According to r²SCAN+U, Cu3In2CmO6 (C2/m) (remark: the magnetic order is undecided) has a largest local moment of 6.41 μ_B, a magnetisation μ_0M of 0.46 T and an E(lowest non-FM order) − E(FM) of 0.0 meV per magnetic atom.
At the hybrid DFT (HSE06) level, Ca4SnTe5 (P4/nmm) shows a theoretical E_gap of 0.9 eV.